DFT results

Formula  Space group  Case  Functional  Remark  net magnetic moment μ [μB per atom]
Ba2LaRuO6  R-3  +1.5% biaxial strain in the (0001) plane  LDA  not the ground state  0.29